DFT results

GGA-PBE run on GaYO3 (space group R3c, rhombohedral) finished: reciprocal of the direction-averaged inverse hole effective mass = 2.785 m_e, Voigt–Reuss–Hill shear modulus = 63.21 GPa, VRH Young's modulus = 163.1 GPa, highest Γ-point phonon frequency of the simulation cell = 629.3 1/cm, mixing energy relative to Y2O3 and Ga2O3 in the R-3c structure = 15.65 meV/atom, Poisson's ratio (Voigt–Reuss–Hill average) = 0.290
GGA-PBEsol run on hafnon (HfSiO4) finished: reciprocal of the direction-averaged inverse hole effective mass = 2.337 m_e, highest Γ-point phonon frequency of the simulation cell = 1017 1/cm
r²SCAN run on Hf2ZrGeO8 (space group Pmm2, orthorhombic) finished: reciprocal of the direction-averaged inverse hole effective mass = 3.215 m_e
GGA-PBEsol run on NbSb3O10 (space group Cm) (remark: doubtful) finished: reciprocal of the direction-averaged inverse hole effective mass = 2.211 m_e
DFT-LDA run on AlInZnO4 (space group Imma, orthorhombic) (remark: doubtful) finished: reciprocal of the direction-averaged inverse hole effective mass = 1.294 m_e
GGA-PBE run on B6As2PSb3 (space group P31m) finished: reciprocal of the direction-averaged inverse hole effective mass = 0.308 m_e, Voigt–Reuss–Hill shear modulus = 102.5 GPa, VRH Young's modulus = 236.9 GPa, highest Γ-point phonon frequency of the simulation cell = 707.4 1/cm, mixing energy relative to B2PSb and B2AsSb in the P3m1 structure = -5.413 meV/atom, Poisson's ratio (Voigt–Reuss–Hill average) = 0.156
GGA-PBEsol run on ordered HgIn0.5Ga1.5Se4 (space group C2, monoclinic) finished: reciprocal of the direction-averaged inverse hole effective mass = 0.208 m_e, mixing energy relative to HgIn2Se4 and HgGa2Se4 in the I-4 structure = 4.565 meV/atom
PBEsol+D3(BJ) run on Janus SnSSe, two-dimensional (2D) nanosheet, 4-layer (remark: doubtful: the gap is so narrow that the bands may be inverted) finished: reciprocal of the direction-averaged inverse hole effective mass = 0.411 m_e